With GGA-PBEsol, we obtain for a (001)-oriented Cu2RhSe4 surface [P2/m] (11.4 Å thick) an electronic DOS in a window of about ±0.2 eV centered on the Fermi energy of 0.372 states/eV per atom.
Calculations on YCo2Zn [R3m] with HISS yield an electronic DOS in a window of about ±0.2 eV centered on the Fermi energy of 0.269 states/eV per atom, a spin polarization ratio near the Fermi energy of 73.55 % and a maximum atom-resolved spin moment of 1.990 Bohr magnetons.
With DFT-LDA, we obtain for a (110)-oriented TaPt surface [P4/mmm] (9.9 Å thick) an electronic DOS in a window of about ±0.2 eV centered on the Fermi energy of 0.817 states/eV per atom.
With DFT-LDA, we obtain for a (001)-oriented Hf2RuAu6 surface [C2/m] (6.2 Å thick) an electronic DOS in a window of about ±0.2 eV centered on the Fermi energy of 0.706 states/eV per atom.
Calculations on a (11-20)-oriented CoAgCu2 surface [R3m] (3.9 Å thick) with r²SCAN yield an electronic DOS in a window of about ±0.2 eV centered on the Fermi energy of 0.440 states/eV per atom, a spin polarization ratio near the Fermi energy of -35.93 % and a maximum atom-resolved spin moment of 2.098 Bohr magnetons.
Calculations on the (001) surface of TiNb4C4 [I4/m] (4.4 Å film) with r²SCAN yield an electronic DOS in a window of about ±0.2 eV centered on the Fermi energy of 0.454 states/eV per atom.
With SG4, we obtain for Pd5Zn4Al [P4/mmm] an electronic DOS in a window of about ±0.2 eV centered on the Fermi energy of 0.329 states/eV per atom.
With GGA-PBEsol, we obtain for a (100)-oriented YScCr2O8 surface [I-4m2] (6.9 Å thick) an electronic DOS in a window of about ±0.2 eV centered on the Fermi energy of 0.643 states/eV per atom, a spin polarization ratio near the Fermi energy of 99.52 % and a maximum atom-resolved spin moment of 0.784 Bohr magnetons.
With HSE12s+SOC, we obtain for a (110)-oriented Li2MgIn surface [Fm-3m] (9.4 Å thick) an electronic DOS in a window of about ±0.2 eV centered on the Fermi energy of 0.405 states/eV per atom.
Calculations on Ba3Sr2Ca [Cmmm] with HSE yield an electronic DOS in a window of about ±0.2 eV centered on the Fermi energy of 1.200 states/eV per atom.
With HSE, we obtain for a (110)-oriented PdCuAl2 surface [Fm-3m] (8.5 Å thick) (remark: doubtful) an electronic DOS in a window of about ±0.2 eV centered on the Fermi energy of 0.334 states/eV per atom.
With HSE, we obtain for a (110)-oriented Sc3Zn2In surface [P4/mmm] (11.7 Å thick) an electronic DOS in a window of about ±0.2 eV centered on the Fermi energy of 0.630 states/eV per atom.
With r²SCAN, we obtain for a (100)-oriented V7Rh surface [I4/mmm] (10.4 Å thick) an electronic DOS in a window of about ±0.2 eV centered on the Fermi energy of 0.943 states/eV per atom.
Calculations on BaSrGe3 [Cmcm] with optB88-vdW yield an electronic DOS in a window of about ±0.2 eV centered on the Fermi energy of 0.510 states/eV per atom.
With r²SCAN, we obtain for Mn2CoSn [F-43m] an electronic DOS in a window of about ±0.2 eV centered on the Fermi energy of 0.852 states/eV per atom, an average band velocity magnitude at E_F of 2.966 10⁵ m/s, a spin polarization ratio near the Fermi energy of -58.74 % and a maximum atom-resolved spin moment of 3.511 Bohr magnetons.
Calculations on a (100)-oriented SrMg2InSn surface [I4mm] (11.7 Å thick) with AM05 yield an electronic DOS in a window of about ±0.2 eV centered on the Fermi energy of 0.317 states/eV per atom.
Calculations on PdAgZnIn [F-43m] with GAM yield an electronic DOS in a window of about ±0.2 eV centered on the Fermi energy of 0.296 states/eV per atom and an average band velocity magnitude at E_F of 12.05 10⁵ m/s.
With GGA-PBEsol, we obtain for a (001)-oriented MgSc6Ir5 surface [Immm] (20.6 Å thick) an electronic DOS in a window of about ±0.2 eV centered on the Fermi energy of 0.554 states/eV per atom.
Calculations on NiGe [P6/mmm] with WC yield an electronic DOS in a window of about ±0.2 eV centered on the Fermi energy of 0.647 states/eV per atom.
With vdW-DF2, we obtain for a (101) film of Sr6Sb3O2 (around 15 Å in thickness, indices relative to the ordered structure's axes) an electronic DOS in a window of about ±0.2 eV centered on the Fermi energy of 0.569 states/eV per atom.
With r²SCAN, we obtain for a (11-20)-oriented FeCo4Ni3 surface [R3m] (6.1 Å thick) an electronic DOS in a window of about ±0.2 eV centered on the Fermi energy of 0.832 states/eV per atom, a spin polarization ratio near the Fermi energy of -67.14 % and a maximum atom-resolved spin moment of 3.271 Bohr magnetons.
Calculations on BaCuBiAs [P4/nmm] with HSE yield an electronic DOS in a window of about ±0.2 eV centered on the Fermi energy of 0.414 states/eV per atom.
With r²SCAN, we obtain for a (100)-oriented TiAg4 surface [I4/m] (12.8 Å thick) (remark: doubtful: the average over energy may be far from the value at the Fermi level itself, and can even change the other way) an electronic DOS in a window of about ±0.2 eV centered on the Fermi energy of 0.645 states/eV per atom.
Calculations on a (010)-oriented Fe2Pt2PdNi surface [Cm] (3.8 Å thick) with GGA-PBEsol yield an electronic DOS in a window of about ±0.2 eV centered on the Fermi energy of 1.133 states/eV per atom, a spin polarization ratio near the Fermi energy of -61.25 % and a maximum atom-resolved spin moment of 3.183 Bohr magnetons.